Simulation summary

r2SCAN meta-GGA run on TiNi9Sb2 (P4/mmm) finished: unsigned quadrupole coupling constant (QCC) of Sb = 33.3 MHz, highest Sb NQR frequency = 10.0 MHz
r2SCAN+rVV10 run on K3InBi2 (Ibam) finished: unsigned quadrupole coupling constant (QCC) of Bi = 600 MHz, highest Bi NQR frequency = 100 MHz
r2SCAN meta-GGA run on Li2EuSiSe4 (I-42m, tetragonal) finished: unsigned quadrupole coupling constant (QCC) of Eu = 63.2 MHz, highest Eu NQR frequency = 19.0 MHz, zz component of the Si electric-field-gradient tensor in its principal axis system = 0.36 ×10²¹ V/m², Si quadrupolar asymmetry parameter ηQ = 0.00, zz component of the Se electric-field-gradient tensor in its principal axis system = 26.0 ×10²¹ V/m², Se quadrupolar asymmetry parameter ηQ = 0.20
r2SCAN meta-GGA run on TlGeSbO6 (P-31c) finished: unsigned quadrupole coupling constant (QCC) of O = 7.04 MHz, highest O NQR frequency = 2.11 MHz
r2SCAN meta-GGA run on Ca2MgAg3Al4 (P-4m2) finished: unsigned quadrupole coupling constant (QCC) of Mg = 3.34 MHz, highest Mg NQR frequency = 1.00 MHz
r2SCAN meta-GGA run on LaNi2Au3 (Imm2, orthorhombic) finished: unsigned quadrupole coupling constant (QCC) of Ni = 5.12 MHz, highest Ni NQR frequency = 2.61 MHz
r2SCAN meta-GGA run on Sr2CuAu6Al (C2/m, monoclinic) finished: unsigned quadrupole coupling constant (QCC) of Cu = 22.5 MHz, highest Cu NQR frequency = 12.1 MHz, zz component of the Al electric-field-gradient tensor in its principal axis system = -2.39 ×10²¹ V/m², Al quadrupolar asymmetry parameter ηQ = 0.10, unsigned quadrupole coupling constant (QCC) of Al = 8.49 MHz, highest Al NQR frequency = 2.54 MHz
r2SCAN meta-GGA run on BiMgRuO6 (P-31c, trigonal) finished: unsigned quadrupole coupling constant (QCC) of Mg = 1.87 MHz, highest Mg NQR frequency = 0.542 MHz, zz component of the Ru electric-field-gradient tensor in its principal axis system = 1.08 ×10²¹ V/m², Ru quadrupolar asymmetry parameter ηQ = 0.36, unsigned quadrupole coupling constant (QCC) of Ru = 12.0 MHz, highest Ru NQR frequency = 3.50 MHz
r2SCAN meta-GGA run on K2TiF8 (C2/m) finished: unsigned quadrupole coupling constant (QCC) of Ti = 11.2 MHz, highest Ti NQR frequency = 2.38 MHz
r2SCAN meta-GGA run on CuAsO4 (C2/c, monoclinic) finished: unsigned quadrupole coupling constant (QCC) of As = 18.3 MHz, highest As NQR frequency = 9.70 MHz
r2SCAN meta-GGA run on Ba2AlRuO6 (Fm-3m, cubic) finished: unsigned quadrupole coupling constant (QCC) of Al = 0.663 MHz, highest Al NQR frequency = 0.199 MHz, zz component of the Ru electric-field-gradient tensor in its principal axis system = 0.147 ×10²¹ V/m², Ru quadrupolar asymmetry parameter ηQ = 0.00, unsigned quadrupole coupling constant (QCC) of Ru = 1.64 MHz, highest Ru NQR frequency = 0.492 MHz
r2SCAN meta-GGA run on Mn4CuZnN2 (Amm2, orthorhombic) finished: unsigned quadrupole coupling constant (QCC) of Zn = 14.7 MHz, highest Zn NQR frequency = 4.40 MHz, zz component of the N electric-field-gradient tensor in its principal axis system = 1.33 ×10²¹ V/m², N quadrupolar asymmetry parameter ηQ = 0.16, unsigned quadrupole coupling constant (QCC) of N = 0.657 MHz, highest N NQR frequency = 0.519 MHz
r2SCAN+U run on CsV3[BP2O8(OH)2]2·2H2O (C2/m, monoclinic) finished: unsigned quadrupole coupling constant (QCC) of B = 0.144 MHz, highest B NQR frequency = 0.072 MHz, zz component of the P electric-field-gradient tensor in its principal axis system = 2.70 ×10²¹ V/m², P quadrupolar asymmetry parameter ηQ = 0.21
r2SCAN meta-GGA run on Sr2Ca2Mg3 (Cmmm, orthorhombic) finished: unsigned quadrupole coupling constant (QCC) of Ca = 0.716 MHz, highest Ca NQR frequency = 0.146 MHz
r2SCAN meta-GGA run on Mg2In6Bi (C2/m) finished: unsigned quadrupole coupling constant (QCC) of Bi = 341 MHz, highest Bi NQR frequency = 56.5 MHz
r2SCAN meta-GGA run on V2Fe2Co2GaAl (P-4m2) finished: unsigned quadrupole coupling constant (QCC) of Al = 0.147 MHz, highest Al NQR frequency = 0.044 MHz
r2SCAN meta-GGA run on NaBi(CO3)2 (C2/c, monoclinic) finished: unsigned quadrupole coupling constant (QCC) of Bi = 202 MHz, highest Bi NQR frequency = 32.6 MHz, zz component of the C electric-field-gradient tensor in its principal axis system = 3.96 ×10²¹ V/m², C quadrupolar asymmetry parameter ηQ = 0.15
r2SCAN meta-GGA run on Ti6MoGa (P-6m2, hexagonal) finished: unsigned quadrupole coupling constant (QCC) of Ga = 7.28 MHz, highest Ga NQR frequency = 3.64 MHz
r2SCAN meta-GGA run on BaAu10Sb (Pmmm, orthorhombic) finished: unsigned quadrupole coupling constant (QCC) of Sb = 211 MHz, highest Sb NQR frequency = 61.7 MHz
r2SCAN+rVV10 run on CsK4AuAs2 (P63/mmc, hexagonal) finished: unsigned quadrupole coupling constant (QCC) of As = 65.5 MHz, highest As NQR frequency = 32.8 MHz
r2SCAN meta-GGA run on Mg2Pd8Al (C2/m, monoclinic) finished: unsigned quadrupole coupling constant (QCC) of Al = 3.35 MHz, highest Al NQR frequency = 0.896 MHz
r2SCAN meta-GGA run on Rb3(AsF6)Cl2 (C2/m, monoclinic) finished: unsigned quadrupole coupling constant (QCC) of Cl = 3.70 MHz, highest Cl NQR frequency = 1.86 MHz
r2SCAN meta-GGA run on La2Ir4Ga3Al (P-4m2, tetragonal) finished: unsigned quadrupole coupling constant (QCC) of Al = 1.05 MHz, highest Al NQR frequency = 0.316 MHz
r2SCAN meta-GGA run on SrNiSiN (P4/nmm) finished: unsigned quadrupole coupling constant (QCC) of N = 0.307 MHz, highest N NQR frequency = 0.230 MHz
r2SCAN+U run on BaMo2F8 (Immm, orthorhombic) finished: unsigned quadrupole coupling constant (QCC) of Mo = 2.18 MHz, highest Mo NQR frequency = 0.653 MHz
r2SCAN meta-GGA run on Pd4CuAu4 (I4/mmm, tetragonal) finished: unsigned quadrupole coupling constant (QCC) of Cu = 4.19 MHz, highest Cu NQR frequency = 2.10 MHz
r2SCAN+U run on tetragonal spinel MgMn2O4 finished: unsigned quadrupole coupling constant (QCC) of Mn = 13.4 MHz, highest Mn NQR frequency = 3.61 MHz, zz component of the O electric-field-gradient tensor in its principal axis system = -2.79 ×10²¹ V/m², O quadrupolar asymmetry parameter ηQ = 0.65, unsigned quadrupole coupling constant (QCC) of O = 1.73 MHz, highest O NQR frequency = 0.484 MHz
r2SCAN meta-GGA run on CaMg4Pd2 (P42/mnm, tetragonal) finished: unsigned quadrupole coupling constant (QCC) of Mg = 6.45 MHz, highest Mg NQR frequency = 1.87 MHz, zz component of the Pd electric-field-gradient tensor in its principal axis system = 3.75 ×10²¹ V/m², Pd quadrupolar asymmetry parameter ηQ = 0.77, unsigned quadrupole coupling constant (QCC) of Pd = 59.8 MHz, highest Pd NQR frequency = 16.4 MHz
r2SCAN+rVV10 run on Cs2RuCl4F2 (I4/mmm) finished: unsigned quadrupole coupling constant (QCC) of Ru = 183 MHz, highest Ru NQR frequency = 54.8 MHz, zz component of the Cl electric-field-gradient tensor in its principal axis system = 17.6 ×10²¹ V/m², Cl quadrupolar asymmetry parameter ηQ = 0.36, unsigned quadrupole coupling constant (QCC) of Cl = 34.8 MHz, highest Cl NQR frequency = 17.8 MHz
r2SCAN meta-GGA run on SrCa6Sn3N2 (Cmmm, orthorhombic) finished: unsigned quadrupole coupling constant (QCC) of N = 0.670 MHz, highest N NQR frequency = 0.654 MHz
r2SCAN meta-GGA run on Pd6CuAl2 (P42/mnm) finished: unsigned quadrupole coupling constant (QCC) of Al = 1.89 MHz, highest Al NQR frequency = 0.556 MHz
r2SCAN meta-GGA run on ZrTiFe (Imma, orthorhombic) finished: unsigned quadrupole coupling constant (QCC) of Ti = 11.6 MHz, highest Ti NQR frequency = 2.36 MHz, zz component of the Fe electric-field-gradient tensor in its principal axis system = -1.63 ×10²¹ V/m², Fe quadrupolar asymmetry parameter ηQ = 0.08